{"formula": "tetragonal ZrNi4Ge2", "sg": "P4_2/mnm, no. 136", "xc": "DFT (r2SCAN)", "ΔH_f [eV/atom]": -0.47}
{"formula": "Mg5SeS4", "sg": "I4/mmm", "xc": "DFT (r2SCAN)", "energy of the next band above the CBM at the same k-point, relative to the CBM [eV]": 0.59, "smallest energy separation to the next band among states near the valence band maximum [eV]": 0.00, "hole effective mass in the lightest direction [mₑ]": 0.96, "highest hole effective mass in any crystal direction [mₑ]": 1.26, "abs(E_v↑ − E_v↓) [eV]": 0.00, "separation ΔE between the top valence band and the next lower band at the hole band edge [eV]": 0.00}
{"formula": "rhombohedral BaZr4S8", "sg": "R-3m, no. 166", "xc": "r2SCAN+rVV10", "minimum anti-site pair energy [eV]": 4.04}
{"formula": "orthorhombic MgGa2SiN4", "sg": "Pmn2_1, no. 31", "xc": "HSE06+D3", "calculated VBM–CBM gap [eV]": 4.67}
{"formula": "(110)-oriented ε-FeSi-type NiSi surface", "case": "treated as non-magnetic", "xc": "DFT (PBEsol)", "work function [eV]": 4.78, "experiment": "NiSi (Pnma): work function 4.7 eV"}
{"formula": "triclinic AgAsO3", "sg": "P-1, no. 2", "case": "carriers: holes", "xc": "HSE06 with spin-orbit coupling where it matters, at 300 K", "hole density-of-states effective mass (HSE06) [mₑ]": 6.96}
{"formula": "(110)-oriented cubic AcZn surface", "sg": "Pm-3m, no. 221", "xc": "RPBE", "RPBE adsorption energy of N [eV]": -0.91}
{"formula": "rhombohedral GdScO2", "sg": "R-3m, no. 166", "xc": "DFT (r2SCAN)", "max. atomic moment [Bohr magnetons]": 6.89, "saturation magnetisation μ_0M_s [T]": 0.00, "energy by which FM order is favored over the best competing order [meV per magnetic atom]": -76}
{"formula": "monoclinic Ag4In4(TeO4)(SeO4)7", "sg": "Cm, no. 8", "case": "carriers: electrons", "xc": "HSE06 with spin-orbit coupling where it matters, at 300 K", "HSE06 electron DOS mass [mₑ]": 0.43}
{"formula": "tetragonal Sr4Ti3IrO12", "sg": "P4/m, no. 83", "xc": "hybrid DFT (HSE06)", "average volume per atom [Å³ per atom]": 11.9}
{"formula": "orthorhombic BaZnS2", "sg": "Pnma, no. 62", "case": "neutral missing Zn atom (v_Zn), Zn-rich growth conditions", "xc": "r2SCAN+rVV10", "energy of formation [eV]": 3.65}
{"formula": "rhombohedral Ca3SO6", "sg": "R-3, no. 148", "xc": "DFT (r2SCAN)", "mean surface energy of the equilibrium morphology [J m⁻²]": 0.69, "Wulff area fraction of the main facet family [%]": 59, "Wulff shape flatness": 1, "elongation of the equilibrium crystal shape": 1.35, "Wadell sphericity of the Wulff polyhedron": 0.91, "energy of formation of a 5 nm nanocrystal [eV/atom]": -2.353}
{"formula": "(111)-oriented orthorhombic Cu2HgSiTe2Se2 surface", "sg": "Fmm2, no. 42", "xc": "r2SCAN+rVV10", "surface energy per unit area [J m⁻²]": 0.47}
{"formula": "(24-1)-oriented monoclinic Hf4C3 surface", "sg": "C2/c, no. 15", "xc": "DFT (r2SCAN)", "remark": "on (24−1), with the saddle 0.67 eV below the gas", "activation barrier E_a for dissociative adsorption of H2O(g) calculated with the r2SCAN functional [eV]": 0.00}
{"formula": "(112)-oriented tetragonal ZrCuGe2 surface", "sg": "P4/nmm, no. 129", "xc": "DFT (r2SCAN)", "work function [eV]": 4.46}
{"formula": "monoclinic CuSbSe", "sg": "C2/m, no. 12", "xc": "r2SCAN+rVV10", "average volume per atom [Å³ per atom]": 24.8}